Simulation summary

With LAK, we obtain for O on N's site in a stack of monoclinic ZrO2(010) between TiN(001) electrodes with 5.5 more O per nm² (in the electrode's outer plane at interface 1, at a site bonded to 5 Ti, 9.2×10¹³ per cm²) (remark: one site in one model; not checked against measurements) a formation energy at the Fermi energy of the electrode, using O2 and N2 molecules as chemical potential references of -2.56 eV.